HSE06 gives Mg3La4Ge (P4/mmm) a calculated band gap E$_g$ of 0.00 eV.
MS-PBEl predicts that VRhPd$_6$ (P4/mmm, tetragonal) has a calculated band gap E$_g$ of 0.00 eV.
PBEsol+DMFT gives NbCo$_4$Ge$_5$ (P4/mmm, tetragonal) a calculated band gap E$_g$ of 0.00 eV.
LDA (VWN) gives MgIn$_2$ (I4/mmm, tetragonal) a calculated band gap E$_g$ of 0.00 eV.
MS0 gives YNiIn (P-62m) a calculated band gap E$_g$ of 0.00 eV.
LDA predicts that ordered Zr$_{0.2}$Ti$_{0.8}$Se$_2$ (P-3m1, trigonal) (at the lattice parameters of ZrTi$_4$S$_{10}$) has a calculated band gap E$_g$ of 0.00 eV.
SCAN0 predicts that ramsdellite titania (Pnma, orthorhombic) (uniaxially strained by +1.2% along [001]) has a calculated band gap E$_g$ of 5.20 eV. As measured, unstrained TiO2 (phase not stated) has a band gap of 3.1 eV (approximate).
r²SCAN+SOC gives cubic antiperovskite Ba$_3$SnO (+1.5% (001) biaxial strain) a calculated band gap E$_g$ of 0.00 eV.
r²SCAN predicts that ordered Mg$_{0.5}$Hg$_{0.5}$Te (Pmn2$_1$, orthorhombic) has a calculated band gap E$_g$ of 0.95 eV.
HSE06+D3(BJ) predicts that Au$_2$TeBr$_6$ (R-3, rhombohedral) has a calculated band gap E$_g$ of 2.21 eV.
WC gives TaFe$_2$Al (P4/mmm, tetragonal) a calculated band gap E$_g$ of 0.00 eV.
BLYP gives YPt$_2$Al (P6$_3$/mmc, hexagonal) a calculated band gap E$_g$ of 0.00 eV.